According to CCSD(T)//ωB97X-D3(BJ), SH⁻ formation from gaseous Sn(SH)2 by electron-induced ion-pair dissociation, leaving Sn(SH)⁺ (remark: not checked against measurements) has a thermodynamic threshold (T = 0 K) of 7.86 eV.

At the ωB97M-V//ωB97X-D3(BJ) level, the gas-phase dissociative electron attachment e⁻ + Co(CO)2(NO)(NH3) → Co(CO)2(NH3)⁻ + NO (remark: not checked against measurements; the double hybrid and the other functionals disagree; spin-contaminated) shows a thermodynamic threshold (T = 0 K) of 1.62 eV.